First-principles data

1. Sc3AlO (#221): MACE-MPA-0 (machine-learned potential) (remark: without LO-TO splitting) highest Γ-point phonon frequency 426 cm⁻¹
2. Zr4MoC4 (#87): DFT-PBEsol bulk modulus K 212 GPa
3. TaO (#119), in the VO lattice: HISS calculated energy band gap 0.00 eV
4. Ru2NiAl (#225), +1% biaxial strain parallel to (001): optPBE-vdW average volume per atom 13.2 Å^3/atom
5. NbV3CN3 (P3m1): PET-OMat-S (machine-learned potential) bulk modulus K 309 GPa
6. ZnMn2CrO6 (R3): CHGNet 0.3.0 (machine-learned potential) lowest zone-center optical phonon frequency (negative if imaginary) -134.0 cm⁻¹
7. Mg2Hg3S4Se (#44): DFT-HSE06 average volume per atom 25.3 Å^3/atom
8. Ba2Au4Zn3Ga (#115), +4.5% biaxial strain parallel to (001): DFT-r2SCAN D(E) averaged from about 0.2 eV below to about 0.2 eV above E_F 0.347 states/eV per atom, mean in-plane stress (negative in compression) 3.129 GPa
9. Cu2CoGaSe4 (#42), uud state: DFT-PBEsol magnetic moment per atom 0.10 μ_B/atom
10. GeSi7 (#115): DFT-PBEsol VRH shear modulus G 60.55 GPa, E_VRH 148.6 GPa, elastic modulus C11 179.3 GPa, elastic modulus C12 33.07 GPa, elastic modulus C13 60.03 GPa
11. YSnGe (P63/mmc): DFT-PBEsol average volume per atom 24.0 Å^3/atom
12. BaSrZr2O6 (Imm2), -2% uniaxial strain along [100]: DFT-r2SCAN effective mass of electrons 0.66 m₀
13. SnCd4Se4Te (#160): DFT (LDA) (remark: doubtful: it includes the strain energy of another functional's geometry) ΔE_f -0.43 eV per atom
14. Sc3Mn2IrSnGe2 (Amm2): DFT-r2SCAN D(E) averaged from about 0.2 eV below to about 0.2 eV above E_F 0.408 states/eV per atom, spin polarization near E_F -6.27 %, maximum atom-resolved spin moment 3.483 μB
15. Gd2Rh3Al (R-3m): DFT-r2SCAN calculated energy band gap 0.00 eV
16. ZnHg2SSe2 (#156), at 3 gigapascals: CHGNet 0.3.0 (machine-learned potential) average volume per atom 22.5 Å^3/atom
17. Sn3GeN2 (#194): DFT-HSE06 D(E) averaged from about 0.4 eV below to about 0.4 eV above E_F 0.298 states/eV per atom
18. Ru7Pt (P4/mmm): DFT-PBEsol reflectance (589 nm) 75.28 %, 193 nm refractive index 0.767
19. CaPb2S3 (#139): DFT-r2SCAN ΔE_f -1.26 eV per atom
20. FeCuGa2 (#123): PBEsol+DMFT largest long-lived d-shell local moment in the paramagnetic state 1.052 μB, largest instantaneous d-shell magnetic moment 1.916 μB, quasiparticle mass enhancement factor m*/m_b 2.676
21. C4H12CdI2N4O4 (#43): rVV10 average volume per atom 12.7 Å^3/atom
22. NaAuH2S2 (#6): DFT-PBEsol effective mass of electrons 0.23 m₀
23. MnCo3Pd (Imm2), -1.2% biaxial strain in the (010) plane: DFT-PBEsol (remark: doubtful) magnetic moment per atom 0.52 μ_B/atom
24. ZrNi2Cu3 (#191): vdW-DF2 ΔE_f -0.18 eV per atom
25. SrIn2O4 (R-3m): DFT-r2SCAN (remark: doubtful: it includes the strain energy of another functional's geometry) ΔE_f -2.13 eV per atom
26. Ni5Ge (C2/m), +2% biaxial strain in the (100) plane: DFT-r2SCAN calculated energy band gap 0.00 eV
27. NbRhNi2 (P4/mmm): DFT-HSE06 calculated energy band gap 0.00 eV
28. ScSiSe3 (#162): DFT (LDA) VRH shear modulus G 20.26 GPa, E_VRH 50.41 GPa, elastic modulus C11 108.0 GPa, elastic modulus C12 25.68 GPa, elastic modulus C13 10.62 GPa
29. CaHfO3 (#148): DFT-PBEsol average volume per atom 13.3 Å^3/atom
30. CrFe5Zn2 (#139): DFT-PBEsol (remark: doubtful) magnetic moment per atom 0.65 μ_B/atom
31. MgAgZn2Se4 (Ama2): DFT-r2SCAN bulk modulus K 57 GPa
32. Cu4Sb4Se3STe4 (#6), -3% biaxial strain in (001), no Poisson relaxation: r2SCANh calculated energy band gap 0.99 eV